Computed values

Q: What does HSE give for monoclinic Be2Hg5Cd3S2Te8 (Pm, No. 6)?
A: The hole mass (harmonic mean over directions) is 0.168 m_e and the energy of mixing from Cd4BeSTe4 and Hg4BeSTe4 in the R3m structure is -5.539 meV/atom.

Q: What does r2SCAN+rVV10+SOC give for a Br-on-I substitution in trigonal ThCs2I6 (P-3m1, No. 164) (1 in every 18 substituted) (remark: doubtful: it includes the strain energy of another functional's geometry)?
A: The substitution energy is -0.54 eV.

Q: What does r²SCAN give for an As-on-Si substitution in cubic IrMnCrSi (F-43m, No. 216) (1 in every 8 substituted)?
A: The lattice constant a is 6.067 Å, the mean distance from the doped site to its 8 nearest neighbours is 2.658 Å and the change in volume per atom is 1.087 %.

Q: What does WC give for Mg6SeSTe4 (Cm)?
A: The electron effective mass is 0.19 electron masses.

Q: What does r2SCAN+SOC give for trigonal Zn8TiMg3 (P3m1, No. 156)?
A: The density of states within about 0.4 eV of the Fermi level is 0.466 states/eV per atom.

Q: What does r²SCAN give for CaAg6Al6 (C2/m)?
A: The lattice constant a is 10.81 Å, the lattice constant b is 9.046 Å and the lattice constant c is 5.376 Å.

Task: estimate the r2SCAN+D3(BJ) result for a neutral Ru interstitial in LaRuRhAs2 (I-4m2) (25-atom cell, from the pure elements).
Answer: formation energy 1.96 eV

Q: What does SG4 give for the (100) orthorhombic Ga2STe2 surface (Imm2, No. 44) (12.3 Å thick film)?
A: The electron affinity is 3.78 eV.

Q: What does HSEsol give for the (100) tetragonal ordered Cd0.25Zn0.75O surface (I-42m, No. 121) (9.4 Å thick film)?
A: The electron affinity is 6.05 eV.

Q: What does LDA give for Na3Sr3P2Sb (P31m)?
A: The computed widest gap near the Fermi level is 0.764 eV and the computed gap between filled and empty levels is 0.764 eV.

Task: estimate the GGA-PBEsol result for triclinic Co7AlSi8 (P1, No. 1) (intermediate pair).
Answer: interaction energy of the pair (negative for attraction) 0.205 eV

Task: estimate the r2SCAN+D3(BJ) result for a neutral vacant Se site (site 1 of 4) in monoclinic ZrHf3S2Se6 (Cm, No. 8) (36-atom supercell).
Answer: mean outward shift of the defect site's first shell of neighbours 0.363 Å and largest shift of a host atom 0.366 Å